DFT results

Q: What does optB86b-vdW give for bilayer GaSe-type Ga2SSe, AbbA BaaB stacking, top layer flipped relative to the bottom one so that Se faces Se, top layer Se-Ga-Ga-S from the bottom (sites labeled bottom to top, uppercase for anions and lowercase for cations) (remark: not checked against measurements)?
A: The rigid-layer shear mode frequency is 13.7 cm-1 and the interlayer breathing mode of rigid layers is 27.8 cm-1.